{"compound": "HfNb4N5", "space_group": "I4/m", "system": "(100) surface, 14.1 Å film", "method": "EV93", "work function [eV]": 2.6}
{"compound": "Zr3TaSe7Te", "space_group": "Cm, #8", "system": "2D slab, 1 layer", "method": "rVV10", "density of states N(E) averaged over approximately EF ± 0.2 eV [states/eV per atom]": 0.392}